Crystal; Symmetry; Theory; Result
tetragonal YLa3; I4/mmm, #139; r2SCAN; "number of electrons in occupied 5d states per La atom 2.4; barycentre of the filled part of the La 5d band referenced to the Fermi energy -0.85 eV; number of electrons in occupied 4f states per La atom 0.1; barycentre of the filled part of the La 4f band referenced to the Fermi energy -0.50 eV; number of electrons in occupied 4d states per Y atom 1.7; barycentre of the filled part of the Y 4d band referenced to the Fermi energy -0.77 eV"
C12H32CuF2N4O4; P-1; r2SCAN+rVV10; "number of electrons in occupied 2p states per C atom 2.8; occupied C 2p band center relative to the valence band maximum -5.87 eV; number of electrons in occupied 2p states per O atom 4.9; occupied O 2p band center relative to the valence band maximum -4.71 eV; number of electrons in occupied 2p states per F atom 5.7; occupied F 2p band center relative to the valence band maximum -3.50 eV"
Tl2Ba2CaCu2O8; I4/mmm; r2SCAN+U; "number of electrons in occupied 3d states per Cu atom 9.2; occupied Cu 3d band center relative to the valence band maximum -4.04 eV; number of electrons in occupied 2p states per O atom 5.1; occupied O 2p band center relative to the valence band maximum -3.07 eV"
Ca5Ge3F; I4/mcm; r2SCAN; "number of electrons in occupied 4s states per Ge atom 1.7; barycentre of the filled part of the Ge 4s band referenced to the Fermi energy -7.59 eV; number of electrons in occupied 4p states per Ge atom 4.1; barycentre of the filled part of the Ge 4p band referenced to the Fermi energy -1.35 eV; number of electrons in occupied 2p states per F atom 5.8; barycentre of the filled part of the F 2p band referenced to the Fermi energy -7.32 eV"
rhombohedral BaHTe; R3m, #160; r2SCAN+rVV10; "number of electrons in occupied 5p states per Te atom 5.4; occupied Te 5p band center relative to the valence band maximum -0.96 eV"
monoclinic AuAgCa; C2/m, #12; r2SCAN; "number of electrons in occupied 4d states per Ag atom 9.9; barycentre of the filled part of the Ag 4d band referenced to the Fermi energy -4.91 eV; number of electrons in occupied 5d states per Au atom 9.8; barycentre of the filled part of the Au 5d band referenced to the Fermi energy -4.63 eV"
hexagonal InAu12Ag3; P-6m2, #187; r2SCAN; "number of electrons in occupied 4d states per Ag atom 9.9; barycentre of the filled part of the Ag 4d band referenced to the Fermi energy -4.51 eV; number of electrons in occupied 5d states per Au atom 9.8; barycentre of the filled part of the Au 5d band referenced to the Fermi energy -4.42 eV; number of electrons in occupied 5s states per In atom 1.4; barycentre of the filled part of the In 5s band referenced to the Fermi energy -6.29 eV"
C14H14Cl2CoN4; P21; r2SCAN+rVV10; "number of electrons in occupied 3d states per Co atom 7.3; occupied Co 3d band center relative to the valence band maximum -1.98 eV; number of electrons in occupied 2p states per C atom 2.8; occupied C 2p band center relative to the valence band maximum -5.30 eV; number of electrons in occupied 2p states per N atom 3.2; occupied N 2p band center relative to the valence band maximum -5.74 eV"
monoclinic ordered RbHg0.5Zn1.5F6; P2_1/m, #11; r2SCAN; "number of electrons in occupied 2p states per F atom 5.7; barycentre of the filled part of the F 2p band referenced to the Fermi energy -2.54 eV"
rhombohedral YAsO3; R3m, #160; r2SCAN; "number of electrons in occupied 4d states per Y atom 1.1; occupied Y 4d band center relative to the valence band maximum -2.67 eV; number of electrons in occupied 4s states per As atom 1.3; occupied As 4s band center relative to the valence band maximum -6.28 eV; number of electrons in occupied 4p states per As atom 1.7; occupied As 4p band center relative to the valence band maximum -3.06 eV"
Hf2Ni9Ga; P4/mmm; r2SCAN; "number of electrons in occupied 5d states per Hf atom 3.3; barycentre of the filled part of the Hf 5d band referenced to the Fermi energy -3.22 eV; number of electrons in occupied 3d states per Ni atom 8.9; barycentre of the filled part of the Ni 3d band referenced to the Fermi energy -1.98 eV; number of electrons in occupied 4s states per Ga atom 1.3; barycentre of the filled part of the Ga 4s band referenced to the Fermi energy -7.45 eV"
Eu3FeO6; Cmc21; r2SCAN+U; "number of electrons in occupied 5d states per Eu atom 1.2; occupied Eu 5d band center relative to the valence band maximum -3.01 eV; number of electrons in occupied 4f states per Eu atom 6.2; occupied Eu 4f band center relative to the valence band maximum -1.08 eV; number of electrons in occupied 3d states per Fe atom 5.7; occupied Fe 3d band center relative to the valence band maximum -5.36 eV"
tetragonal InNiLiF6; P4_2nm, #102; r2SCAN+U; "number of electrons in occupied 2p states per F atom 5.7; occupied F 2p band center relative to the valence band maximum -2.64 eV"
trigonal Ti2MnBa3O8; P-3m1, #164; r2SCAN+U; "number of electrons in occupied 2p states per O atom 5.1; occupied O 2p band center relative to the valence band maximum -2.65 eV"
monoclinic Sb2Se3; P2_1/m, #11; r2SCAN+rVV10; "number of electrons in occupied 5s states per Sb atom 1.9; occupied Sb 5s band center relative to the valence band maximum -8.81 eV; number of electrons in occupied 5p states per Sb atom 2.5; number of electrons in occupied 4p states per Se atom 4.4; occupied Se 4p band center relative to the valence band maximum -2.91 eV"
orthorhombic In4NiPr; Cmcm, #63; r2SCAN; "number of electrons in occupied 5d states per Pr atom 2.3; barycentre of the filled part of the Pr 5d band referenced to the Fermi energy -2.27 eV; number of electrons in occupied 3d states per Ni atom 8.9; barycentre of the filled part of the Ni 3d band referenced to the Fermi energy -1.87 eV; number of electrons in occupied 5s states per In atom 1.1; barycentre of the filled part of the In 5s band referenced to the Fermi energy -5.76 eV"
hexagonal NiCsBr3; P6_3/mmc, #194; r2SCAN+U+rVV10; "number of electrons in occupied 5p states per Cs atom 6.0; occupied Cs 5p band center relative to the valence band maximum -6.67 eV; number of electrons in occupied 3d states per Ni atom 8.3; occupied Ni 3d band center relative to the valence band maximum -3.27 eV; number of electrons in occupied 4p states per Br atom 5.6; occupied Br 4p band center relative to the valence band maximum -1.50 eV"
trigonal Au6Ba2Ge; P-3m1, #164; r2SCAN; "number of electrons in occupied 5p states per Ba atom 6.0; barycentre of the filled part of the Ba 5p band referenced to the Fermi energy -13.52 eV; number of electrons in occupied 5d states per Au atom 9.8; barycentre of the filled part of the Au 5d band referenced to the Fermi energy -4.25 eV; number of electrons in occupied 4s states per Ge atom 1.7; barycentre of the filled part of the Ge 4s band referenced to the Fermi energy -8.35 eV"
monoclinic CdCl2·2H2O; C2/m, #12; r2SCAN+rVV10; "number of electrons in occupied 4d states per Cd atom 10; occupied Cd 4d band center relative to the valence band maximum -6.14 eV; number of electrons in occupied 2p states per O atom 5.1; occupied O 2p band center relative to the valence band maximum -3.78 eV; number of electrons in occupied 1s states per H atom 0.3; occupied H 1s band center relative to the valence band maximum -6.77 eV"
monoclinic Ga6ZnAg; C2/m, #12; r2SCAN; "number of electrons in occupied 4p states per Ga atom 2.0; barycentre of the filled part of the Ga 4p band referenced to the Fermi energy -3.77 eV"
triclinic C19H16N2O; P-1, #2; r2SCAN+rVV10; "number of electrons in occupied 2p states per C atom 2.8; occupied C 2p band center relative to the valence band maximum -5.06 eV; number of electrons in occupied 1s states per H atom 0.7; occupied H 1s band center relative to the valence band maximum -5.75 eV; number of electrons in occupied 2p states per O atom 4.6; occupied O 2p band center relative to the valence band maximum -3.73 eV"
filled beta-Mn-type Pd2Mo3N; -; r2SCAN; "number of electrons in occupied 4d states per Mo atom 5.0; barycentre of the filled part of the Mo 4d band referenced to the Fermi energy -2.85 eV; number of electrons in occupied 4d states per Pd atom 9.1; barycentre of the filled part of the Pd 4d band referenced to the Fermi energy -3.76 eV; number of electrons in occupied 2p states per N atom 4.0; barycentre of the filled part of the N 2p band referenced to the Fermi energy -6.13 eV"
triclinic C16H14F3NO3; P-1, #2; r2SCAN+rVV10; "number of electrons in occupied 2p states per C atom 2.7; occupied C 2p band center relative to the valence band maximum -5.11 eV; number of electrons in occupied 1s states per H atom 0.7; occupied H 1s band center relative to the valence band maximum -5.65 eV; number of electrons in occupied 2p states per O atom 4.2; occupied O 2p band center relative to the valence band maximum -5.04 eV"
SrBiAuSe3; P21/m; r2SCAN+rVV10; "number of electrons in occupied 6s states per Bi atom 1.9; barycentre of the filled part of the Bi 6s band referenced to the Fermi energy -10.92 eV; number of electrons in occupied 6p states per Bi atom 2.4; number of electrons in occupied 5d states per Au atom 9.6; barycentre of the filled part of the Au 5d band referenced to the Fermi energy -4.50 eV; number of electrons in occupied 4p states per Se atom 4.8"